Calculated properties

HSE06 predicts that Sr2CuO2Cl (R-3m) has a calculated energy band gap of 4.23 eV.